At the r2SCAN level, an O atom (bonded to 2 In and 1 Zn; 2.39 Å from the defect) at interstitial H (charge +1; as a hydroxyl; nearest metals Ga at 2.4 Å, In at 2.6 Å, In at 2.7 Å, In at 3.0 Å and Ga at 3.3 Å) in amorphous mixed oxide of indium, gallium and zinc in the atomic proportions 2:2:1 (remark: not checked against measurements; a learned potential made the glass; includes a lasting rearrangement of the glass; without the cell's charged background, about 0.2 eV higher per unit of positive charge; with the core hole its sign may differ) shows an initial-state O 1s binding-energy shift (relative to its element's mean in the defect-free film) of -0.36 eV and an initial-state O 1s binding-energy shift (relative to the same atom without the defect) of -0.11 eV.

At the r2SCAN-D4//ωB97X-D3(BJ) level, dissociative electron attachment to gas-phase FeS2 yielding S⁻ and FeS (remark: not checked against measurements; a ground state's spin is unsure) shows a thermochemical threshold energy at 0 K of 0.86 eV.

At the LDA on r2SCAN+rVV10 geometries level, a free-standing (-111) film of 5 cation layers cut from monoclinic (P21/c) ZrO2 (at +1.5% biaxial strain, bare) (remark: not checked against measurements) shows a surface energy (mean of both faces, relative to the equally strained crystal) of 1.35 J/m², an energy relative to the bulk monoclinic (P21/c) phase without strain of 427.2 meV per cation, an energy of the equally strained crystal that it was cut from relative to the bulk monoclinic (P21/c) phase without strain of 42.7 meV per cation and a magnitude of the difference between its faces' vacuum levels of 0.00 eV.

According to LAK on r2SCAN geometries, a Ga atom (bonded to 4 O; 3.28 Å from the defect) at interstitial H (charge -1; as a hydroxyl; nearest metals Zn at 2.5 Å, Zn at 2.6 Å, In at 2.7 Å, Ga at 3.0 Å and Zn at 3.0 Å) in amorphous mixed oxide of indium, gallium and zinc in the atomic proportions 1:3:6 (remark: such values missed their lab check; a learned potential made the glass; it may ionize in a larger cell; metals trap two of the electrons, and in HSE06 such forms are almost never as stable as charge +1; includes a lasting rearrangement of the glass) has a quadrupole coupling C_Q of ⁷¹Ga of 19.1 MHz.

According to transition-state theory on rev-vdW-DF2//r2SCAN+rVV10 (no better than guessing on published processes), the initial uptake of HfCl4 after the inhibitor 3-hexyne (100 Pa; a full layer wherever it stays) on clean Cu(111) surface versus an a-Al2O3 surface with 7.2 OH groups per nm² (10 Pa precursor partial pressure) (remark: this method missed its lab check on sticking probabilities; first steps on ideal surfaces, not a film's selectivity; one patch of a glass that a learned potential made; the limits are for a further step that takes 1 s or no time; the slab has a lower form; this approach missed its lab check on selectivity; uptake on Al2O3 may be too high; uptake on Cu(111) is rough) has a lower limit of log10 of the uptake rate on Cu(111) over that on Al2O3 (150 °C) of -8.8, a lower limit of log10 of the uptake rate on Cu(111) over that on Al2O3 (250 °C) of -13.7, a lower limit of log10 of the uptake rate on Cu(111) over that on Al2O3 (350 °C) of -11.1, a upper limit of log10 of the uptake rate on Cu(111) over that on Al2O3 (150 °C) of 0.0, a upper limit of log10 of the uptake rate on Cu(111) over that on Al2O3 (250 °C) of -2.5 and a upper limit of log10 of the uptake rate on Cu(111) over that on Al2O3 (350 °C) of -0.1.

According to PBEsol, Pca2₁ ZrO2 with 6.25% Sr on cation sites, compensated by vacancies on 3.12% of O sites ((001) film, -2% epitaxial strain, one Zr30Sr2O62 SQS supercell) (remark: not checked against measurements) has a lattice constant a of 5.173 Å, a lattice constant b of 4.955 Å and a lattice constant c of 5.194 Å.

According to r2SCAN+rVV10 on rescaled rev-vdW-DF2 geometries, near-surface diffusion of atomic C into the Ru(10-10) slab (1.4 × 10¹⁴ C atoms/cm², migration from the most favorable site no deeper than 2.15 Å to the most favorable one 2.15–4.3 Å deep) has an overall barrier (without zero-point energy) of 2.21 eV.

At the r2SCAN ΔSCF on HSE06 geometries level, the mean line of the regular Al atoms inside the amorphous Al2O3 in a stack of amorphous-Al2O3/bixbyite-In2O3(001) stack (remark: one small model of the interface) shows a core-level Al 2p binding energy (from the valence band maximum of bixbyite In2O3, calibrated to one measured line) of 72.52 eV.

At the ωB97M-V//ωB97X-D3(BJ) level, the gas-phase ion-pair formation e⁻ + IrO2(OH)2 → IrO2(OH)⁺ + OH⁻ + e⁻ (remark: not checked against measurements) shows a thermochemical threshold energy at 0 K of 10.25 eV.

According to HISS + transition-state theory with r2SCAN prefactors, O vacancy in amorphous In–Ga–Zn–O with a cation ratio In:Ga:Zn of 3:1:1 (S3 (168-atom structural model)) (remark: a learned potential made the glass; not checked against measurements; the highest saddle's energy is only estimated) has a log10 of the defect's diffusivity in cm²/s (at 100 °C, Fermi level at the conduction band minimum, with trapping at charge 0) of -22.1, a log10 of the defect's diffusivity in cm²/s (at 200 °C, Fermi level at the conduction band minimum, with trapping at charge 0) of -17.5, a log10 of the defect's diffusivity in cm²/s (at 300 °C, Fermi level at the conduction band minimum, with trapping at charge 0) of -14.5 and a log10 of the defect's diffusivity in cm²/s (at 400 °C, Fermi level at the conduction band minimum, with trapping at charge 0) of -12.4.

At the r2SCAN+rVV10 level, the reaction OH(surface) + HBr(g) → Br(surface) + H2O(g) on hydroxylated α-Al2O3(0001) with 15.3 × 10¹⁴ bridging OH cm⁻², after replacing 10.2 × 10¹⁴ OH cm⁻² by Br (lateral cell area of 1.37 nm²) (remark: not checked against measurements; a rebuilt layer, which a real surface needn't reach) shows a mean reaction energy (from zero up to this coverage) of 0.56 eV and a mean reaction energy (from 5.1 per nm² up to this coverage) of 0.65 eV.

According to HISS + transition-state theory with r2SCAN prefactors, oxygen vacancy in amorphous indium–zinc oxide (In:Zn atomic ratio 1:5) (S2 (150-atom structural model)) (remark: a learned potential made the glass; not checked against measurements; a lower path may be missing) has a log10 of the defect's diffusivity in cm²/s (charge +2, at 100 °C) of -26.3, a log10 of the defect's diffusivity in cm²/s (charge +2, at 200 °C) of -20.9, a log10 of the defect's diffusivity in cm²/s (charge +2, at 300 °C) of -17.3 and a log10 of the defect's diffusivity in cm²/s (charge +2, at 400 °C) of -14.8.

According to PBEsol ΔSCF on r2SCAN+rVV10 geometries, an O atom (in O2; bonded to O, and to Si of the surface) of reacted O2 (turned into CH3O2 (with CH3 from the slab, on Si)) on silylated SiO2 (α-cristobalite, (101) face) with 2.4 –OSi(CH₃)₃ and 2.4 residual OH per nm² (surface coverage 0.61 nm⁻²) (remark: its lab check passed, but had no case like this; one of several forms of this termination; other products may be lower; less sure, as electrons probably drifted into a level that the hole pulls down) has a core-level O 1s binding energy (from the vacuum level of the adsorbate-free surface, calibrated to one measured line) of 537.97 eV and a core-level O 1s binding-energy shift (relative to the substrate's own line) of 0.74 eV.

At the PBEsol at r2SCAN's lattice level, a Si substitutional on Ga paired with an In vacancy (SiGa–VIn) in InGaZnO4 (P2/m) (Ga and Zn ordered in rows, charge -2, C1 symmetry, local vibrational mode: the 2nd highest of 4, mainly a stretch of O-Si) (remark: its lab check passed, but had no case like this) shows a harmonic wavenumber of 846 cm-1.

At the HSE06 on r2SCAN geometries level, an O atom (bonded to 1 In, 1 Ga and 2 Zn at 1.93 to 2.11 Å) in amorphous In-Ga-Zn oxide (In:Ga:Zn = 1:2:1) (defect-free, quenched sample 2) (remark: such values missed their lab check; a learned potential made the glass) shows a quadrupole coupling C_Q of ¹⁷O of -2.29 MHz.

At the r2SCAN+rVV10 level, pseudomorphic palladium on copper (100) (film thickness of 2 monolayers) shows a work function of 5.32 eV, a shortest distance from the first layer to substrate Cu of 2.63 Å, a Bader charge per atom of the first layer of -0.10 e, a magnitude of the top layer's Hirshfeld spin moment per atom of 0.00 μB and a top layer's d-band centre relative to the Fermi level of -2.06 eV.

At the r2SCAN+rVV10 level, the etch step (*N)3Si(NH2) + HF(g) → (*N)2SiF(NH2) + *NH (HF breaking the Si-N back bond) on amorphous Si3N4 with 4.3 NH2 and 4.3 NH per nm² (at the Si that starts bonded to N at 1.73, N at 1.73, N at 1.79 and N at 1.79 Å, whose 1.79 Å bond breaks, 1.16 nm² cell) (remark: not checked against measurements; its edge-sharing tetrahedra may be unusually reactive; one patch of a glass that a learned potential made; one site of one small amorphous model; the surface is metastable, as it has a lower form) shows a reaction energy (from the separated reactants to the product) of -1.81 eV.

According to r2SCAN-D4//PBE0-D3(BJ), the gas-phase reaction CrBr3 → CrBr2 + Br has a bond dissociation enthalpy at 298 K of 257.7 kJ/mol.

At the PBE0-D3(BJ) level, the gas-phase reaction TiEtCl3 → TiHCl3 + C2H4 (remark: not checked against measurements) shows a reaction enthalpy at 298 K of 165.2 kJ/mol and a reaction entropy at 298 K and 1 bar of 143 J/(mol K).

According to RPBE//rev-vdW-DF2, the reaction C6H6* → cyclo[CCHCHCHCHCH]* + H* on Si-terminated tetragonal MoSi2(112) has an energy of the transition state relative to the gas-phase reactant of 1.11 eV.

According to RPBE on r2SCAN geometries, interstitial Zn (Zn_i) in HfN (Fm-3m) (remark: not checked against measurements; it pushes an atom of N off its site) has a solution energy (against bulk Zn) of 7.92 eV.

According to transition-state theory on optB88-vdW//r2SCAN+rVV10, the reaction Ta(NMe2)5 → C10H29N5Ta* + H* (by C-H scission; Ta(NMe2)5 = pentakis(dimethylamido)tantalum) at a full inhibitor layer of acetic acid (bound by AcOH → C2H3O2* + ½ H2; 6.7 per nm²) on clean copper (111) surface (cell footprint 1.48 nm², gas pressure set to 10 Pa) (remark: not checked against measurements; a higher saddle may lie on the way; the inhibitors move aside, over an unknown barrier; with estimated vibrations) has a Arrhenius activation energy of the reaction from the adsorbed state (250 °C) of 2.73 eV, a log10 of the rate constant of the reaction from the adsorbed state in s⁻¹ (250 °C) of -12.2 and a log10 of the reaction probability per collision (250 °C) of -25.4.

At the r2SCAN+rVV10 level, O substituting for Se beside an empty Se site in the other Se sublayer of an unsupported 2H-MoSe2 monolayer (remark: a lower bound, as the guest's own compounds aren't counted; not checked against measurements) shows a formation energy when neutral (Mo-rich, with O from O2 gas) of -0.96 eV and a formation energy when neutral (Se-rich, with O from O2 gas) of 1.08 eV.

At the B3LYP-D4/C-PCM with no outer waters level, the [Fe(CH3N5)(OH)2(H2O)3]⁺ cation in water (distorted octahedral, sextet, ligand bound by 1 ring N, protonated at ring N; ligand, in any protonation state: 5-aminotetrazolate) shows a bond length from Fe to the ligand's ring N of 2.146 Å, a shortest bond length from Fe to hydroxide of 1.873 Å, a longest bond length from Fe to hydroxide of 1.886 Å, a shortest bond length from Fe to water of 2.162 Å and a longest bond length from Fe to water of 2.234 Å.

According to CCSD(T)//ωB97X-D3(BJ), the gas-phase dissociative electron attachment e⁻ + TeH(SiMe3) → Te(SiMe3)⁻ + H (remark: not checked against measurements) has a thermochemical threshold energy at 0 K of 0.51 eV.

At the rev-vdW-DF2 level, the reaction TiI4* + Al* → TiI3* + AlI* on Al-terminated Al3Ti(110) (remark: this method missed its lab check) shows an activation barrier from the separately adsorbed reactants of 0.29 eV.

According to transition-state theory on ωB97M-V//r2SCAN+rVV10, the reaction GeH4(g) + H* → GeH3* + H2(g) (exchange with a surface group; the molecule's Ge atom gives one of its own H atoms to the leaving group, and takes the surface's) at a surface Si atom on H-terminated Si(001)-(2×1) under −1.5% in-plane strain (2.29 nm² slab cell) (remark: not checked against measurements; a lower path may exist) has a log10 of the rate of crossing the barrier in s⁻¹ (from the gas at 1 Torr, per free site, 400 °C) of -10.3, a log10 of the rate of crossing the barrier in s⁻¹ (from the gas at 1 Torr, per free site, 600 °C) of -6.7, a log10 of the rate of crossing the barrier in s⁻¹ (from the gas at 1 Torr, per free site, 800 °C) of -4.4, a log10 of the rate of crossing the barrier in s⁻¹ (from the gas at 1 Torr, per free site, 1000 °C) of -2.8 and a log10 of the rate constant of crossing the barrier in s⁻¹ (from the adsorbed state, 400 °C) of -2.9.

At the transition-state theory with Eckart tunneling on PBE0-D3(BJ)//ωB97X-D3(BJ) level, the gas-phase reaction HfCp2Cl2 + SiH(NH2)3 → HfHCp2Cl + SiCl(NH2)3 (second reactant: a molecular model of a hydride on nitride; surface modeled: silicon nitride) (remark: not checked against measurements) shows a log10 of the rate constant in cm³ molecule⁻¹ s⁻¹ (100 °C, high-pressure limit) of -27.3, a log10 of the rate constant in cm³ molecule⁻¹ s⁻¹ (200 °C, high-pressure limit) of -25.0, a log10 of the rate constant in cm³ molecule⁻¹ s⁻¹ (300 °C, high-pressure limit) of -23.5 and a log10 of the rate constant in cm³ molecule⁻¹ s⁻¹ (400 °C, high-pressure limit) of -22.4.

At the ωB97M-V/SMD//B3LYP-D4 level, the aqueous cleavage of the B-F bond of [B(OH)3-F]⁻ by water (3 further explicit waters, in pure water, dissociative path) (remark: this method missed its lab check) shows a Gibbs energy barrier at 25 °C (largest rise from the reactants or any minimum reached first) of 41.3 kJ/mol and a log10 of the Eyring rate per bond in s⁻¹ (25 °C, in pure water) of 5.6.

At the transition-state theory on r2SCAN+rVV10 level, the reaction O-H* + HfCl4 → O-HfCl3* + HCl at a full inhibitor layer of 3-hexyne (bound by hexyne + H* → C6H11*; 2.5 per nm²), less one molecule per cell, on non-crystalline HfO2 with 6.7 surface OH groups per square nanometer (cell footprint 1.19 nm², gas pressure set to 10 Pa) (remark: not checked against measurements; one patch of a glass that a learned potential made; with estimated vibrations) shows a log10 of the net rate per site in s⁻¹, ignoring competing reactions (150 °C) of 4.2, a log10 of the net rate per site in s⁻¹, ignoring competing reactions (250 °C) of 4.1 and a log10 of the net rate per site in s⁻¹, ignoring competing reactions (350 °C) of 4.1.

At the LAK + defect scattering theory level, substitutional W (WTa) in Ta (Im-3m) shows a residual resistivity in the dilute limit of 0.714 μΩ cm per at.%.

According to RPBE//rev-vdW-DF2, the reaction Al(CH3)2(Cp)* → Al(CH3)(Cp)* + CH3* on Al/Ni-terminated NiAl(110) has an energy of the transition state relative to the gas-phase reactant of 0.51 eV.